When TS2 for Al–O cleavage in AlCl2(H2O)-OAl(OH)2(H2O) (Al2O3 cluster model) by F⁻ in water (3 further explicit waters, etchant at 1 mol/L, a path on which the metal first binds the new group; at this point: Al-O breaks) is calculated with B3LYP-D4/C-PCM, the Al–O distance to the leaving group is 2.723 Å and the imag. freq. (abs. value) is 89 cm^-1.

When an intermediate of the gas-phase ligand exchange Cu(hfac)(cod) + AlH3 → CuH(cod) + AlH2(hfac) (singlet, with both the old and the new bonds; cod: 1,5-cyclooctadiene, hfac: hexafluoroacetylacetonate) is calculated with ωB97X-D3(BJ), the aluminum–oxygen distance for the bond that the reaction forms is 1.85 Å and the Mayer bond order of the Al–O bond formed in the reaction is 0.63.